Simulation summary

The point defect Cd$_{Pd}$ (11-fold site) in ZrPd$_6$Si$_4$ (zirconium palladium silicide) (P$\bar{6}$m2, No. 187) (1 of 36 replaced) was studied in r2SCAN, where its lattice constant a equals 7.128 Å, its lattice constant c equals 3.745 Å, its mean distance from the doped site to its 11 nearest neighbours equals 2.772 Å and its change in volume per atom equals 0.775 %. Within TM, Ga substituting for Al in purple plague (AuAl2) (Fm-3m) (1 in 16) is found to have a substitution energy of 0.19 eV.